Calculated properties

According to a mean-field microkinetic model on r2SCAN+rVV10//rev-vdW-DF2 (worse than guessing on published processes), thermal ALD of Pt on Pt(111) from Pt(MeCp)(CH3)3, then O2, then H2 (doses: 10 Pa for 2 s then 100 Pa for 10 s then 100 Pa for 10 s, with 5 s purges) (remark: this model missed its lab check; the model has no sink for the precursor's carbon, so any that stays limits growth; no growth of Pt, with solid C favoured; that may be false, as this functional puts deposition too far uphill) has a net per-cycle Pt growth at 100 °C of 0.00 atoms/nm² and a net per-cycle Pt growth at 200 °C of 0.00 atoms/nm².